Simulation summary

3C-SiC, Bi substituting for Si (Bi_Si), defect charge of +1 by HSE06 hybrid DFT (remark: from a small supercell, whose images affect the defect strongly) -> shortest Bi–C distance around Bi (×4) 2.13 angstrom, force constant k of the Bi–C stretch (4 nearest C atoms) 13.9 eV/Å²